{"compound": "titanium niobium germanide Ti3Nb2Ge3", "space_group": "P63/mcm, hexagonal", "system": "substitutional vanadium on the Ti site, 1/12 substitution", "method": "PET-OMat-S (machine-learned potential)", "ΔE_sub [eV]": 0.90}
{"compound": "Mg-Pd-Cu compound MgPd2Cu", "space_group": "P4/mmm, tetragonal", "system": "neutral V(Pd), pure-element reservoirs, 32-atom supercell", "method": "mBEEF", "remark": "doubtful: it includes the strain energy of another functional's geometry", "ΔEf [eV]": 1.52}
{"compound": "Ir-Sn compound IrSn2", "space_group": "Fm-3m, cubic", "system": "Ti(Sn), 1/16 substitution", "method": "PBEsol", "remark": "doubtful", "ΔE_sub [eV]": -1.09}
{"compound": "Ru-Pd-Al-Ga compound Ru3Pd3Al5Ga", "space_group": "Cmm2, orthorhombic", "method": "PBEsol", "D(E) averaged from about 0.4 eV below to about 0.4 eV above EF [states/eV per atom]": 0.248, "ΔE_mix vs. P4/mmm RuPdGa2 and P4/mmm RuPdAl2 [meV/atom]": -0.631}
{"compound": "Mo-Cr compound Mo3Cr", "space_group": "P4/mmm, tetragonal", "method": "HSE06", "D(E) averaged from about 0.4 eV below to about 0.4 eV above EF [states/eV per atom]": 0.440}
{"compound": "Cd5SSe2Te2", "space_group": "Cm", "system": "(010) surface, 8.8 Å film", "method": "PBEsol", "ionization potential (IP) [eV]": 5.54}
{"compound": "V-Sn compound V2Sn", "space_group": "I4/mmm, tetragonal", "method": "LDA", "remark": "doubtful: it includes the strain energy of another functional's geometry", "enthalpy of formation [eV atom⁻¹]": -0.11}
{"compound": "yttrium aluminum selenide Y3AlSe2", "space_group": "Immm, orthorhombic", "system": "(0 0 1)-oriented surface, t_film = 12.7 Å", "method": "BLYP", "remark": "doubtful: it includes the strain energy of another functional's geometry", "γ_surf [J m⁻²]": 0.69}
{"compound": "indium aluminum nitride InAlN2", "space_group": "Pm, monoclinic", "system": "C(N) (site 3 of 8), 1/16 substitution", "experiment": "Al0.5In0.5N (alloy, wurtzite, P63mc): optical gap 2.56 eV (film, sputtered on sapphire, degenerate n-type 10^20-10^21 cm-3, Burstein-Moss shifted)", "method": "DD-PBE0", "remark": "doubtful", "calculated largest energy gap near the Fermi level [eV]": 1.082}
{"compound": "Cr-Ir compound Cr5Ir", "space_group": "P4/mmm, tetragonal", "system": "neutral V(Cr) (14-fold site), 24-atom cell, Cr-rich growth conditions", "method": "PBEsol", "ΔEf [eV]": 2.78}
{"compound": "Co-Pt-Ni compound Co4PtNi", "space_group": "Pmm2, orthorhombic", "method": "LDA", "D(E) averaged from about 0.2 eV below to about 0.2 eV above EF [states/eV per atom]": 1.122, "DOS spin polarization near EF [%]": -61.72, "maximum site-projected spin moment [μ_B]": 1.653}
{"compound": "Ba2CaPt7Al2", "space_group": "R-3m", "system": "neutral Pt-on-Al antisite, 48-atom cell", "method": "r2SCAN", "D(E) averaged from about 0.4 eV below to about 0.4 eV above EF [states/eV per atom]": 0.390}
{"compound": "montroydite (mercuric oxide)", "system": "Mn(Hg), 1/16 substitution", "method": "PBEsol+DMFT", "maximum PM-phase persistent d-shell moment [μ_B]": 3.900, "largest unscreened (instantaneous) d-shell local moment [μ_B]": 3.978}
{"compound": "niobium gold zinc carbide Nb4AuZnC2", "space_group": "P-6m2, hexagonal", "system": "neutral C(Zn), pure-element reservoirs, 32-atom supercell", "method": "PBEsol", "ΔEf [eV]": 2.99}
{"compound": "potassium hexafluoronickelate(IV)", "space_group": "Fm-3m, cubic", "experiment": "a = 8.11 Å (cubic)", "method": "HSE06", "lattice constant a [angstrom]": 8.206}
{"compound": "indium gallium antimonide InGa2Sb3", "space_group": "Cmc21, orthorhombic", "system": "(1 1 0)-oriented surface, t_film = 13.0 Å", "method": "PBEsol", "electron affinity χ [eV]": 3.88}
{"compound": "Sc2Cu2Sn", "space_group": "Cmmm", "system": "(100) surface, 8.3 Å film", "method": "PET-OMat-S (machine-learned potential)", "γ_surf [J m⁻²]": 1.45}
{"compound": "indium gallium aluminum nitride InGa2Al5N8", "space_group": "Pmm2, orthorhombic", "system": "neutral V(Al) (site 3 of 4), calculated in a cell of 32 atoms", "method": "SCAN", "total magnetization of the cell [μ_B]": 2.952, "maximum site-projected spin moment [μ_B]": 0.334}
{"compound": "NiAsS", "space_group": "Pca21", "system": "(100) surface, 8.4 Å film", "method": "PBEsol", "work function φ [eV]": 4.91}
{"compound": "Pd-Ni-Pt compound Pd8Ni3Pt", "space_group": "P1, triclinic", "method": "r2SCAN", "remark": "doubtful: the cell and its end members may not have kept one structure", "ΔE_mix vs. C2/m Pd2Ni and C2/m Pd2Pt [meV/atom]": 2.467}
{"compound": "hafnium carbide Hf4C3", "space_group": "R-3m, rhombohedral", "method": "r2SCAN", "average volume per atom [Å^3/atom]": 14.2}
{"compound": "lanthanum nickel germanide La3Ni2Ge2", "space_group": "Immm, orthorhombic", "system": "(1 0 0)-oriented surface, t_film = 4.3 Å", "method": "r2SCAN", "D(E) averaged from about 0.2 eV below to about 0.2 eV above EF [states/eV per atom]": 1.196}
{"compound": "Ir-Co-Zn compound Ir2CoZn", "space_group": "I-4m2, tetragonal", "system": "(1 0 0)-oriented surface, t_film = 3.7 Å", "method": "r2SCAN", "calculated band gap [eV]": 0.00}
{"compound": "Pd2SeS3", "space_group": "Pc, monoclinic", "method": "r2SCAN+rVV10", "lattice constant a [angstrom]": 5.638, "b [angstrom]": 7.619, "c [angstrom]": 5.545}
{"compound": "silver sulfide", "space_group": "P212121, orthorhombic", "experiment": "Ag2S (monoclinic, P21/c): band gap 1.0 eV", "method": "SOGGA", "calculated band gap [eV]": 0.00}
{"compound": "Y3Si2", "space_group": "P4/mbm", "method": "LDA", "second-order elastic constant C33 [GPa]": 117.8, "second-order elastic constant C44 [GPa]": 69.63, "Voigt-Reuss-Hill Poisson ratio ν_VRH": 0.248}
{"compound": "hafnium titanium carbide HfTiC2", "system": "(100)-oriented film, film thickness ~10 Å, {110}-oriented with respect to the parent cubic axes", "method": "PBEsol", "work function φ [eV]": 3.64}
{"compound": "Y5PdAl4", "space_group": "P4/mmm", "system": "(110) surface, 10.0 Å film", "method": "PBEsol", "work function φ [eV]": 3.41}
{"compound": "hafnium pentatelluride", "space_group": "Cm, monoclinic", "method": "rVV10", "enthalpy of formation [eV atom⁻¹]": -0.33}
{"compound": "calcium hafnium platinum phosphide Ca2HfPt7P3", "space_group": "F222, orthorhombic", "system": "Co(Pt) (site 2 of 4), 1/14 substitution", "method": "TM", "D(E) averaged from about 0.4 eV below to about 0.4 eV above EF [states/eV per atom]": 0.375}
{"compound": "titanium molybdenum carbide Ti2Mo2C3", "space_group": "P-1, triclinic", "method": "r2SCAN+SOC", "calculated band gap [eV]": 0.00}
{"compound": "Al3Cu2CoZrHf2", "space_group": "Amm2, orthorhombic", "method": "PET-OMat-S (machine-learned potential)", "K0 [GPa]": 126}